First-principles data

LDA predicts that tetragonal AlWTi2 (P4/mmm) has a formation energy per atom of -0.3 eV/atom.
SCAN gives trigonal Sn4SiS4Se6 (P3m1) (remark: doubtful: it includes the strain energy of another functional's geometry) a formation energy per atom of -0.4 eV/atom.